{"formula": "wolframite indium niobate", "xc": "r2SCAN meta-GGA", "self-trapped hole level depth [eV]": 1.67, "self-trapping energy of the hole polaron [eV]": 0.57}
{"formula": "Li2WO4-IV", "sg": "C2/c", "xc": "r2SCAN meta-GGA", "self-trapped hole level depth [eV]": 2.36, "self-trapping energy of the hole polaron [eV]": 0.862}
{"formula": "Na5P3O10·6H2O", "sg": "P-1", "xc": "r2SCAN+rVV10", "self-trapped hole level depth [eV]": 2.67, "self-trapping energy of the hole polaron [eV]": 1.167}
{"formula": "NH4SnI3", "sg": "Pnma", "xc": "r2SCAN+rVV10", "self-trapped hole level depth [eV]": 0.76, "self-trapping energy of the hole polaron [eV]": 0.212}
{"formula": "HfSnO4", "sg": "#65", "xc": "r2SCAN meta-GGA", "self-trapped hole level depth [eV]": 1.39, "self-trapping energy of the hole polaron [eV]": 0.293}
{"formula": "ZrMoO5", "sg": "#15", "xc": "r2SCAN meta-GGA", "self-trapped hole level depth [eV]": 2.04, "self-trapping energy of the hole polaron [eV]": 0.70}
{"formula": "melilite-type Ca2BeSi2O7", "xc": "r2SCAN meta-GGA", "self-trapped hole level depth [eV]": 2.78, "self-trapping energy of the hole polaron [eV]": 0.98}
{"formula": "In4SeS5", "sg": "#59", "xc": "r2SCAN+rVV10", "self-trapped hole level depth [eV]": 0.82, "self-trapping energy of the hole polaron [eV]": 0.182}
{"formula": "potassium tetratitanate (K2Ti4O9)", "sg": "#12", "xc": "r2SCAN meta-GGA", "self-trapped hole level depth [eV]": 2.21, "self-trapping energy of the hole polaron [eV]": 0.91}
{"formula": "K3Nb(O2)4", "sg": "I-42m", "xc": "r2SCAN meta-GGA", "self-trapped hole level depth [eV]": 2.66, "self-trapping energy of the hole polaron [eV]": 1.21, "depth of the self-trapped hole level on O [eV]": 2.66}
{"formula": "Sr5Nb4O15", "sg": "#165", "xc": "r2SCAN meta-GGA", "self-trapped hole level depth [eV]": 2.10, "self-trapping energy of the hole polaron [eV]": 0.75}
{"formula": "scheelite-type YVO4", "sg": "I41/a", "xc": "r2SCAN meta-GGA", "self-trapped hole level depth [eV]": 1.10, "self-trapping energy of the hole polaron [eV]": 0.305}
{"formula": "Mg5TeSe4", "sg": "#119", "xc": "r2SCAN meta-GGA", "self-trapped hole level depth [eV]": 0.69, "self-trapping energy of the hole polaron [eV]": 0.17}
{"formula": "Y2Te4O11", "sg": "#15", "xc": "r2SCAN meta-GGA", "self-trapped hole level depth [eV]": 1.52, "self-trapping energy of the hole polaron [eV]": 0.50, "depth of the self-trapped hole level on O [eV]": 0.00}
{"formula": "tetraphosphorus hexaoxide (P4O6)", "sg": "#217", "xc": "r2SCAN+rVV10", "self-trapped hole level depth [eV]": 1.83, "self-trapping energy of the hole polaron [eV]": 0.776}
{"formula": "sodium germanate (Na2GeO3)", "sg": "#36", "xc": "r2SCAN meta-GGA", "self-trapped hole level depth [eV]": 1.98, "self-trapping energy of the hole polaron [eV]": 0.80}
{"formula": "Ga2GeO5", "sg": "#58", "xc": "r2SCAN meta-GGA", "self-trapped hole level depth [eV]": 2.16, "self-trapping energy of the hole polaron [eV]": 0.935}
{"formula": "BaZnO2", "sg": "P3121", "xc": "r2SCAN meta-GGA", "self-trapped hole level depth [eV]": 0.81, "self-trapping energy of the hole polaron [eV]": 0.29}
{"formula": "gallium vanadate (GaVO4)", "sg": "#82", "xc": "r2SCAN meta-GGA", "self-trapped hole level depth [eV]": 1.66, "self-trapping energy of the hole polaron [eV]": 0.73, "depth of the self-trapped hole level on O [eV]": 1.66}
{"formula": "olivine-type Mg2SiS4", "xc": "r2SCAN meta-GGA", "self-trapped hole level depth [eV]": 0.79, "self-trapping energy of the hole polaron [eV]": 0.09}
{"formula": "coesite (silicon dioxide)", "sg": "#15", "xc": "r2SCAN meta-GGA", "self-trapped hole level depth [eV]": 1.96, "self-trapping energy of the hole polaron [eV]": 0.595}
{"formula": "BaGeO3", "sg": "P21/c", "xc": "r2SCAN meta-GGA", "self-trapped hole level depth [eV]": 2.51, "self-trapping energy of the hole polaron [eV]": 0.92}
{"formula": "ZnSn(BO3)2", "sg": "#148", "xc": "r2SCAN+rVV10", "self-trapped hole level depth [eV]": 1.41, "self-trapping energy of the hole polaron [eV]": 0.365}
{"formula": "SrAl2Sb2O7", "sg": "R32", "xc": "r2SCAN meta-GGA", "self-trapped hole level depth [eV]": 1.49, "self-trapping energy of the hole polaron [eV]": 0.547}
{"formula": "SrPrInO4", "sg": "#19", "xc": "r2SCAN meta-GGA", "self-trapped hole level depth [eV]": 1.44, "self-trapping energy of the hole polaron [eV]": 0.311}
{"formula": "Ho3ScO6", "sg": "R-3", "xc": "r2SCAN meta-GGA", "self-trapped hole level depth [eV]": 1.41, "self-trapping energy of the hole polaron [eV]": 0.442}
{"formula": "Rb2CuTaS4", "sg": "#70", "xc": "r2SCAN meta-GGA", "self-trapped hole level depth [eV]": 0.61, "self-trapping energy of the hole polaron [eV]": 0.19}
{"formula": "γ-TeO2", "sg": "P212121", "xc": "r2SCAN meta-GGA", "self-trapped hole level depth [eV]": 1.03, "self-trapping energy of the hole polaron [eV]": 0.35}
{"formula": "α-BiB3O6", "sg": "C2", "xc": "r2SCAN meta-GGA", "self-trapped hole level depth [eV]": 2.01, "self-trapping energy of the hole polaron [eV]": 0.51, "depth of the self-trapped hole level on O [eV]": 2.01}
{"formula": "α-Ga4GeO8", "xc": "r2SCAN meta-GGA", "self-trapped hole level depth [eV]": 1.83, "self-trapping energy of the hole polaron [eV]": 0.68}
{"formula": "CsLiUF8", "sg": "I-4", "xc": "r2SCAN meta-GGA", "self-trapped hole level depth [eV]": 3.96, "self-trapping energy of the hole polaron [eV]": 2.00, "hole polaron hopping barrier [eV]": 0.624}
{"formula": "Y4Zr3O12", "sg": "#2", "xc": "r2SCAN meta-GGA", "self-trapped hole level depth [eV]": 2.06, "self-trapping energy of the hole polaron [eV]": 0.742}